Calculated properties

- bare cubic TaN(100), distorted, surface Ta atom (bonded to 5 N, and to C of the adsorbate; 0.5 Å below the adsorbate-free surface's top heavy atom; one of 2 alike) beside reacted InMe3 (split into CH3In (on Ta) and 2 × CH3 (on Ta)), coverage 0.65 per nm²: RPBE ΔSCF on r2SCAN+rVV10 geometries (remark: its lab check passed, but had no case like this; the thin slab distorts; the surface is metastable, as it has a lower form; the slab is probably too thin, so it may be 0.4 eV off; its calibration, in a metal, may not carry over; other products may be lower) Ta 4f7/2 core-level binding energy relative to E$_{F}$ (calibrated against one experimental peak) 23.67 eV